Simulation summary

| crystal | space group | system | theory | remark | result |
|---|---|---|---|---|---|
| cubic Fe21Al2B6 | Fm-3m | F in an interstitial position (F_i) | r2SCAN meta-GGA | - | F binding energy (one added atom) 1.02 eV; volume change on inserting one F atom 11.6 Å^3; change in total magnetic moment of the cell on adding one F atom 2.23 μB |
| trigonal ordered Mg0.8Cd0.2Te | P3m1 | F in an interstitial position (F_i) | r2SCAN+rVV10 | may include the filling of a band | F binding energy (one added atom) 2.88 eV |